DFT results

Compound, Case, Method, Remark, "per-cell gain in infrared absorption intensity, given as that of one equally tall line [km/mol]"
α-cristobalite SiO₂(101) with a single-silanol density of 4.9 nm⁻², "gain peak (mostly the Mo-H stretch of MoH bonded to three Cl and O) in the infrared difference spectrum (after less before, reacting groups only, field normal to the surface, 20 cm-1 line width) of the step O-MoCl4* + SiH4 → O-MoHCl3* + SiH3Cl (earlier: MoCl5 binds at O-H and loses Cl as HCl), lateral cell size 1.6 nm²", r2SCAN+rVV10, not checked against measurements; noisy force constants; the product may have lower forms, 4.9
clean 2×1-reconstructed Si(001) surface, "gain peak (mostly the As-H stretch of AsH2 bonded to Si) in the infrared difference spectrum (after less before, reacting groups only, field normal to the surface, 20 cm-1 line width) of the step AsH3(g) → AsH2* + H* (at the two atoms of one dimer (bare Si and bare C)), lateral cell size 2.4 nm²", r2SCAN+rVV10, not checked against measurements; the product may have lower forms, 3.4